Computed values

| crystal | case | functional | remark | energy barrier for hopping into an adjacent Ti vacancy [eV] |
|---|---|---|---|---|
| Pd on Ti's site in amorphous Ti35Al15N50 | mean over sites | RPBE on r2SCAN geometries | not checked against measurements; a learned potential made the glass; some hops end in hardly any well; sites were chosen for an easy hop of the host's atom | 0.57 |
| Bi_Ti in a-Ti₄₇N₃₃O₂₀ | site average | DFT (r2SCAN) | not checked against measurements; a learned potential made the glass; other atoms move most in some hops; some hops don't start from their lowest state; only 2 sites gave a value; sites were chosen for an easy hop of the host's atom | 0.27 |
| Hf on Ti's site in amorphous Ti35Al15N50 | mean over sites | RPBE on r2SCAN geometries | not checked against measurements; a learned potential made the glass; some hops don't start from their lowest state; sites were chosen for an easy hop of the host's atom | 0.57 |